DFT results

Calculations on the zirconium–sulfur complex (Zr<sub>Al</sub>–S<sub>N</sub>) in wurtzite AlN [#186] (charge +1, spin 1/2, about Cs symmetry, nucleus: Al with 4 N at 1.86 to 1.90 Å, 3.23 Å from the atom with the most spin, mean of 2 alike) with HSE06 (remark: the isotropic part lacks core polarization) yield a principal ²⁷Al hyperfine coupling of smallest magnitude of 5.34 MHz, an intermediate-magnitude principal component of A(²⁷Al) of 5.87 MHz and a ²⁷Al principal hyperfine constant A<sub>ii</sub> (largest in magnitude) of 8.17 MHz.
With HSE06, we obtain for the vacancy–calcium complex (Vac<sub>Al</sub>–Ca<sub>Al</sub>) in sapphire (Al<sub>2</sub>O<sub>3</sub>) (charge -3, spin 1/2, about C1 symmetry, nucleus: Al with 6 O at 1.83 to 1.97 Å, part of the defect, 3.7 Å from the atom with the most spin) (remark: the isotropic part lacks core polarization) a principal ²⁷Al hyperfine coupling of smallest magnitude of -0.34 MHz, an intermediate-magnitude principal component of A(²⁷Al) of -0.43 MHz and a ²⁷Al principal hyperfine constant A<sub>ii</sub> (largest in magnitude) of 0.60 MHz.